{"formula": "C18Cl12", "sg": "C2/c", "xc": "PET-MAD-S 1.6+D3(BJ) (machine-learned potential)", "G_VRH [GPa]": 4.96, "Hill Young's modulus E_H [GPa]": 11.91, "Poisson's ratio (Voigt–Reuss–Hill average)": 0.199}
{"formula": "AlAuV₄Ge₂", "sg": "P6̄m2, no. 187", "xc": "MACE-MPA-0 (machine-learned potential)", "volume [Å3/atom]": 15.1}